Computed values

Calculations on the (010) surface of Sr2CaO3 in Fddd with r2SCAN+rVV10 yield a VBM depth below vacuum of 3.9 eV. With r2SCAN meta-GGA, we obtain for the (101) Zn4PS2I surface in #121 a VBM depth below vacuum of 6.0 eV. Calculations on the (001) surface of Ba6Sn5O16 in I4/mmm with r2SCAN meta-GGA yield a VBM depth below vacuum of 3.9 eV. Calculations on the (11-20) K4Li3Tl2Ga3F18 surface in #166 with r2SCAN meta-GGA yield a VBM depth below vacuum of 7.3 eV. Calculations on the (110) surface of RbAt in Pm-3m with r2SCAN+rVV10 yield a VBM depth below vacuum of 4.9 eV. Calculations on the (102) SrB2C2 surface in #140 with r2SCAN meta-GGA yield a VBM depth below vacuum of 3.7 eV. Calculations on the (110) surface of half-Heusler ScNiSb in F-43m (no spin) with r2SCAN+rVV10 yield a VBM depth below vacuum of 4.0 eV. With r2SCAN+rVV10, we obtain for the (120) CdZnTe2 surface in #33 a VBM depth below vacuum of 5.5 eV. Calculations on the (001) AgCu2TaTe4 surface in #111 with r2SCAN meta-GGA yield a VBM depth below vacuum of 4.4 eV. With r2SCAN meta-GGA, we obtain for the (110) surface of Ag3PO4 in P-43n a VBM depth below vacuum of 5.3 eV. With r2SCAN+rVV10, we obtain for the (001) surface of Cs2AgVTe4 in Fddd a VBM depth below vacuum of 4.2 eV. With r2SCAN meta-GGA, we obtain for the (0001) ZrSnO3 surface in #148 a VBM depth below vacuum of 5.4 eV. Calculations on the (101) Ti3GeO8 surface in #21 with r2SCAN meta-GGA yield a VBM depth below vacuum of 7.4 eV. Calculations on the (001) LiAl5Sb4Te2 surface in #5 with r2SCAN+rVV10 yield a VBM depth below vacuum of 4.0 eV. Calculations on the (100) La2SnO surface in #14 with r2SCAN meta-GGA yield a VBM depth below vacuum of 2.9 eV. With r2SCAN meta-GGA, we obtain for the (110) tetragonal thallium indium selenide surface a VBM depth below vacuum of 4.8 eV.